crystal; symmetry; system; theory; remark; E_form [eV]
Co3Fe; Pm-3m; neutral Fe-on-Co antisite, 32-atom cell, Co-rich; GGA-PBEsol; -; 0.05
TiNbCN; R3m, No. 160; neutral Nb vacancy defect, 28-atom cell, from the pure elements; GGA-PBEsol; doubtful: it includes the strain energy of another functional's geometry; 3.95
SnSi5Ge6; Pmm2; neutral Sn interstitial, 24-atom cell, from the pure elements; r2SCAN meta-GGA; doubtful: it includes the strain energy of another functional's geometry; 4.17
Si5C4Ge; Cm; neutral C vacancy (site 1 of 2), 30-atom cell, from the pure elements; DFT-LDA; doubtful: it includes the strain energy of another functional's geometry; 2.31
t-hafnia; -; neutral O vacancy defect, under +1% of biaxial strain in the (001) plane, 24-atom cell, Hf-rich; DFT-LDA; doubtful: it includes the strain energy of another functional's geometry; 1.19
sodium tetrafluoroaurate; I4/mcm, No. 140; neutral F vacancy defect, 24-atom cell, from the pure elements; GGA-PBE; doubtful; 2.68
Hf₃InN₄ (hafnium indium nitride); Pm3̄m, No. 221; neutral Hf vacancy defect, 32-atom cell, from the pure elements; PET-MAD-S 1.6 (machine-learned potential); -; 1.77
ScCu3In2O6; C2/m; neutral Sc-on-In antisite, 36-atom cell, from the pure elements; GGA-PBEsol; -; -5.02
LiInSnO₄ (lithium indium tin oxide); Pmc2₁, No. 26; neutral Li vacancy defect, 28-atom cell, from the pure elements; DFT-LDA; doubtful: it includes the strain energy of another functional's geometry; 5.25
ordered Hf₀.₂₅Zr₀.₇₅O₂; Pmm2, No. 25; neutral Zr vacancy defect (site 2 of 2), 24-atom cell, from the pure elements; GGA-PBE; -; 16.17
Ga₆N₅P; Cm, No. 8; neutral Ga vacancy defect (site 2 of 6), 24-atom cell, from the pure elements; GGA-PBEsol; -; 6.10
Ba₂TiSnO₆ (barium titanium tin oxide); Amm2, No. 38; neutral O vacancy defect (next to 2 Sn), 30-atom cell, from the pure elements; GGA-PBE; doubtful: it includes the strain energy of another functional's geometry; 3.58
Mg₄Ta₂Se₉ (magnesium tantalum selenide); P3̄c1, No. 165; neutral Mg vacancy defect (site 1 of 2), 30-atom cell, from the pure elements; WC; doubtful: it includes the strain energy of another functional's geometry; 3.61
Sr2In2GaPb; P3m1; neutral Pb vacancy, 24-atom cell, from the pure elements; MACE-MPA-0 (machine-learned potential); -; 0.94
HfNbS₄ (hafnium niobium sulfide); P3̄m1, No. 164; neutral interstitial Li, 24-atom cell, from the pure elements; rev-vdW-DF2; -; -1.78
zinc silicon nitride; R3m, No. 160; neutral interstitial N, 28-atom cell, from the pure elements; GGA-PBEsol; doubtful; 2.40
intermetallic LaIrIn₅; P4/mmm, No. 123; neutral antisite Ir on the In sublattice (12-fold site), 28-atom cell, from the pure elements; r2SCAN meta-GGA; doubtful: it includes the strain energy of another functional's geometry; 1.15
GaBP2; P3m1; neutral B-on-P antisite (next to 3 B and 1 Ga), 36-atom cell, from the pure elements; GGA-PBEsol; -; 2.24
B2 CoFe; Pm3̄m, No. 221; neutral Fe vacancy defect, 32-atom cell, Co-rich; GGA-PBEsol; -; 1.71
ordered In₀.₄Al₀.₆N; R3̄m, No. 166; neutral N vacancy defect (site 1 of 3), 40-atom cell, from the pure elements; GGA-PBE; -; 2.65
β-germanium nitride; -; neutral N vacancy defect (site 2 of 2), 28-atom cell, Ge-rich; GGA-PBE; -; 2.24
rock-salt InN; Fm-3m; neutral In vacancy, 32-atom cell, In-rich; DFT-LDA; -; 4.24
wurtzite aluminum phosphide; -; neutral interstitial Al, 36-atom cell, Al-rich; GGA-PBEsol; -; 2.96
Na2O; Fm-3m; neutral O vacancy, 48-atom cell, O-rich; MACE-MPA-0+D3(BJ) (machine-learned potential); -; 5.45
lutetium niobate; P2/c, No. 13; neutral Nb vacancy defect, 24-atom cell, from the pure elements; GGA-PBEsol; -; 16.97
Cd2Hg2Se3Te; Pm; neutral Te vacancy, 32-atom cell, from the pure elements; MACE-MPA-0+D3(BJ) (machine-learned potential); -; 1.21
MgHfTa2O8; C2; neutral Mg-on-Ta antisite (site 1 of 2), 24-atom cell, from the pure elements; PET-OMat-S+D3(BJ) (machine-learned potential); -; 7.97
Nb₂Ti₂CN₃; Cmmm, No. 65; neutral Ti vacancy defect, 32-atom cell, from the pure elements; r2SCAN meta-GGA; doubtful: it includes the strain energy of another functional's geometry; 2.99
hcp thallium; -; neutral interstitial B, under -1% of biaxial strain in the (0001) plane, 36-atom cell, from the pure elements; r2SCAN meta-GGA; -; 2.73
TaSnSe₄ (tantalum tin selenide); P3̄m1, No. 164; neutral interstitial F, 24-atom cell, from the pure elements; LAK; doubtful: it includes the strain energy of another functional's geometry; -1.86
C₃Si; P4̄m2, No. 115; neutral antisite C on the Si sublattice, under +1% of biaxial strain in the (001) plane, 32-atom cell, Si-rich; SevenNet-0 (machine-learned potential); -; 0.92
ordered Cd₀.₅Zn₀.₅S; R3m, No. 160; neutral interstitial Cd, 28-atom cell, from the pure elements; PBE+D4; doubtful: it includes the strain energy of another functional's geometry; 3.00